## hydroxylated wurtzite ZnO(0001) with a bridging OH density of 5.6 × 10¹⁴ cm⁻², Zn atom (in HOZn; bonded to O, and to 2 O of the surface) of the adsorbed product of the step O-ZnMe* + H2O → O-Zn(OH)* + CH4 (earlier: ZnMe2 binds at O-H and loses Me as CH4), adsorption density 0.92 nm⁻²
HSE06 ΔSCF on r2SCAN+rVV10 geometries results
remark: its lab check passed, but had no case like this; the slab has an unscreened polarization field; the slab's own field lowers the top's lines by roughly 0.2 eV against the substrate's; the product may have lower forms
Zn 2p3/2 binding energy shift relative to the substrate peak: 1.22 eV